Calculated properties

[GGA-PBEsol] Ag₃AsO₃ [No. 161], (0001)-plane biaxial strain: +2%: conduction-band effective mass = 1.57 mₑ
[LAK] CrF₂ [No. 14]: conduction-band effective mass = 2.54 mₑ
[PBE+D3(BJ)] zinc-blende InP [F-43m], +1% uniaxial strain along [111]: conduction-band effective mass = 0.04 mₑ; vs lab value: unstrained InP (zincblende, F-43m): electron mass 0.077 m_e (300 K)
[PBE+D4] Al2SeS [P-6m2]: conduction-band effective mass = 0.74 mₑ
[GGA-PBE] SbNi₂AlO₆ [No. 146], (0001)-plane biaxial strain: +1%: conduction-band effective mass = 0.35 mₑ
[revPBE] Pb6Se5Te [P3m1]: conduction-band effective mass = 0.23 mₑ
[GGA-PBEsol] GeSiO₄ [No. 149]: conduction-band effective mass = 0.59 mₑ
[optB86b-vdW] GeTe [No. 194] (remark: doubtful: the gap is so narrow that the bands may be inverted): conduction-band effective mass = 1.19 mₑ
[SCAN] CsBiTi2O6 [P4/mmm]: conduction-band effective mass = 0.83 mₑ
[GGA-PBEsol] Ti₂Si₃C₅ [No. 160], -0.8% uniaxial strain parallel to [11̄00] (remark: doubtful): conduction-band effective mass = 0.70 mₑ
[PBE+D4] Bi₂Sb₂Se₃Te₃ [No. 160], -3% (0001) biaxial strain, out-of-plane dimension fixed (remark: doubtful: the gap is so narrow that the bands may be inverted): conduction-band effective mass = 0.11 mₑ
[r²SCAN] MgZnAl4O8 [Cm], +0.75% biaxial strain in the (001) plane: conduction-band effective mass = 0.38 mₑ